Formula; Space group; Case; Theory; Remark; Result
Si; -; Zn_Si-Ge_Si complex, charge -1, spin 1/2, about Cs symmetry, nucleus: Si with 4 Si at 2.35 to 2.36 Å, 3.81 Å from the atom with the most spin; PBEsol on HSE06 geometries; sensitive to the k-mesh; net spin on the atom (in its Voronoi cell) 0.029 electrons
zinc-blende GaP; F-43m; vacancy of Ga next to a vacancy of P, charge -3, spin 1/2, about Cs symmetry, nucleus: Ga with 4 P at 2.35 to 2.37 Å, 3.95 Å from the atom with the most spin, mean of 2 alike; PBEsol on HSE06 geometries; -; net spin on the atom (in its Voronoi cell) 0.026 electrons
GaAs; -; point defect v_Ga, charge 0, spin 3/2, about C3v symmetry, nucleus: Ga with 4 As at 2.45 to 2.46 Å, 6.19 Å from the atom with the most spin, mean of 3 alike; DD-PBE0 on HSE06 geometries; -; net spin on the atom (in its Voronoi cell) 0.011 electrons
quartz (SiO2); No. 154; H_i-Al_Si complex, charge -1, spin 1/2, about C1 symmetry, nucleus: Si with 4 O at 1.57 to 1.63 Å, 3.52 Å from the atom with the most spin; r2SCAN on HSE06 geometries; this charge is never the stable one; net spin on the atom (in its Voronoi cell) 0.004 electrons
3C-SiC; -; point defect B_Si, 3C polytype, charge 0, spin 1/2, about C3v symmetry, nucleus: Si with 4 C at 1.86 to 1.90 Å, 1.86 Å from the atom with the most spin, mean of 3 alike; DD-PBE0 on HSE06 geometries; -; net spin on the atom (in its Voronoi cell) 0.007 electrons
monoclinic HfO2; No. 14; v_O-Sn_Hf complex, charge -1, spin 1/2, on the O site with 3 Hf at a mean 2.08 Å, about C1 symmetry, nucleus: Sn with 3 O at 2.12 to 2.44 Å, part of the defect and with the most spin; HSE06; -; "net spin on the atom (in its Voronoi cell) 0.381 electrons; net s spin on the atom (in its PAW sphere) 0.206 electrons; net p spin on the atom (in its PAW sphere) 0.165 electrons; net d spin on the atom (in its PAW sphere) 0.004 electrons; net f spin on the atom (in its PAW sphere) 0.002 electrons"
β-Si3N4; -; C_Si-C_N complex, charge +2, spin 1/2, on the N site with 3 Si at a mean 1.73 Å, about Cs symmetry, nucleus: Si with 4 N at 1.71 to 1.80 Å, 4.1 Å from the atom with the most spin, mean of 2 alike; PBEsol on HSE06 geometries; -; net spin on the atom (in its Voronoi cell) 0.006 electrons
rutile SnO2; No. 136; point defect Mg_Sn, charge -1, spin 1/2, about Cs symmetry, nucleus: Sn with 6 O at 2.06 to 2.07 Å, 4.82 Å from the atom with the most spin, mean of 2 alike; DD-PBE0 on HSE06 geometries; -; net spin on the atom (in its Voronoi cell) 0.000 electrons